Calculated properties

Q: What does DFT-PBEsol give for Hf3NbN4 (R-3m)?
A: The volume is 11.2 Å³ per atom.

Q: What does r²SCAN+D3(BJ)-ATM give for a neutral S-on-As antisite in Mo2AsS2 (P-1) (30-atom cell, from the pure elements) (remark: doubtful: it includes the strain energy of another functional's geometry)?
A: The formation energy is -0.82 eV.

Q: What does WC give for the (11-20) face of Ca3Zn2Ga (P-3m1) (thickness t = 7.7 Å)?
A: The work function is 2.50 eV.

Task: estimate the DFT-r2SCAN result for a neutral palladium-site vacancy (V_Pd) (14-fold site) in Ti3Pd4 (R-3) (28-atom cell, Ti-rich growth conditions).
Answer: formation energy 0.64 eV